Computed values

Al3Sc2Bi3O12 [Ia-3d, #230] was studied in r²SCAN, where its shear modulus equals 73 GPa and its Young's modulus equals 190 GPa. The (210) face of π-SnSe [P213, #198] was studied in r2SCAN+rVV10, where its surface energy equals 0.42 J/m2.